* AgInS2 (Pna21): DFT (r2SCAN) mean electron effective mass 0.15 electron masses
* KBiTe2 (R-3m): DFT (r2SCAN) mean electron effective mass 0.19 electron masses